DFT results

r2SCAN run on CaRuGa2 (Pnma), (001) surface, 8.8 Å film finished: mean nearest-neighbour distance = 2.572 Å, film thickness measured between the outermost atomic centers = 7.420 Å, minimum nearest-neighbour distance = 2.454 Å
LDA run on CsS₃ (P1̄, #2), (010) slab, 9.1-Å-thick slab finished: CBM depth below vacuum = 2.6 eV
PBEsol run on Ti₄AlAsN₂ (P6̄m2, #187), neutral Al-on-Ti antisite defect (Al_Ti) (site 1 of 2), 32 atoms per supercell finished: N(E) within ~0.4 eV of E_F = 0.452 states/eV per atom
HSE06 run on RuTlTeO6 (P312), (11-20) surface, 7.9 Å film finished: ionisation energy = 6.5 eV
GAM run on W2CoRuCu3Ni (C2/m) finished: V/N = 13 Å³/atom
vdW-DF-cx run on Ca₅Ir₃O₁₂ (P6̄2m, #189), In atom occupying an Ir lattice site (In_Ir), 1 of 6 replaced finished: N(E) within ~0.4 eV of E_F = 0.578 states/eV per atom
r2SCAN run on purple plague (AuAl₂), Sn atom occupying an Au lattice site (Sn_Au), 7.69% Sn substitution finished: N(E) within ~0.4 eV of E_F = 0.247 states/eV per atom
r2SCAN+D3(BJ)-ATM+SOC run on lutetium niobate (C2/m, #12), (110) slab, 11.3-Å-thick slab finished: CBM depth below vacuum = 2.6 eV
HSE06 run on K₂NaUCl₆ (Fm3̄m, #225) finished: computed energy band gap = 2.1 eV
BEEF-vdW run on Pt₅Se₇Te₃ (P3m1, #156) finished: N(E) within ~0.4 eV of E_F = 0.328 states/eV per atom
HSE06 run on Cd₃Zn₄O₇ (R3m, #160), neutral Zn-on-Cd antisite defect (Zn_Cd) (site 1 of 3), 42 atoms per supercell finished: computed largest gap near E_F = 1.447 eV, computed occupied-unoccupied gap = 1.447 eV
HISS run on InSe₃ (P1, #1) (remark: doubtful) finished: hole effective mass m_h* harmonically averaged over directions = 0.896 m_e
PET-OMat-S (machine-learned potential) run on MgCo₄Ge₆ (I4̄2m, #121) finished: formation enthalpy = -0.2 eV/atom
r2SCAN run on CoCuSn₂ (P6̄m2, #187), (112̄0) slab, 4.0-Å-thick slab finished: electron work function = 4.3 eV
PBEsol run on Sc₄SbBi₃ (P2/c, #13), (110) slab, 10.6-Å-thick slab finished: N(E) within ~0.2 eV of E_F = 0.214 states/eV per atom
r2SCAN run on ZrTa₃C₄ (R3̄m, #166) finished: lattice parameter along the a axis = 3.196 Å, lattice constant c = 31.38 Å
LDA run on Si₂GeO₆ (C222, #21) finished: computed energy band gap = 4.6 eV
optB88-vdW run on Si₃CSn₂ (Cm, #8) finished: N(E) within ~0.2 eV of E_F = 0.048 states/eV per atom
HSE06 run on Ca₂CuGa₃Al₄ (C222, #21), Ge atom occupying a Ga lattice site (Ge_Ga) (5-fold site), 1 of 9 replaced finished: N(E) within ~0.4 eV of E_F = 0.228 states/eV per atom
HSE06 run on ZrAuIn (P63mc), (11-20) surface, 6.9 Å film finished: computed energy band gap = 0.0 eV
r2SCAN run on HfLi₃AuHg (P3m1, #156) (remark: doubtful: the cell and its end members may not have kept one structure) finished: E_mix (ref. HfAu₄Hg and HfLi₄Hg, both C2/m) = -264.2 meV per atom
HSE12s run on Ti₆CSb₂ (Fm3̄m, #225), (111) slab, 19.1-Å-thick slab finished: N(E) within ~0.2 eV of E_F = 0.670 states/eV per atom
PBEsol run on Zn₅Se₄Te (Cm, #8), Ga atom occupying a Zn lattice site (Ga_Zn) (next to 3 Se and 1 Te), 1 of 15 replaced finished: substitutional energy = 1.2 eV
PBEsol run on La₃SnSb₂ (Immm, #71), (010) slab, 9.7-Å-thick slab finished: computed energy band gap = 0.0 eV